Crystal, Case, Method, Remark, Result
F on N's site with added H near the interface of Al2O3 on GaN(0001), "4.7 Å into the GaN from interface 1, the Ga face, (0001), of GaN against Al2O3", HSE, one site in one model, total spin magnetisation in charge state +1 0.00 Bohr magnetons
C in place of Si close to the boundary between the Al₂O₃ film and the 4H-SiC(0001) substrate, "1.0 Å into the 4H-SiC from interface 1, the Si face, (0001), of 4H-SiC against Al2O3, at a site bonded to 3 C + 1 O", HSE, one site in one model, "total spin magnetisation in charge state -1 1 Bohr magnetons; nearest-neighbour distance of the C atom (C–C), q = -1 1.559 Å; atomic charge of C in the intrinsic atomic orbital basis, charge state -1 0.03 e; Hirshfeld spin moment of the C atom carrying the most spin, charge state -1 0.53 Bohr magnetons"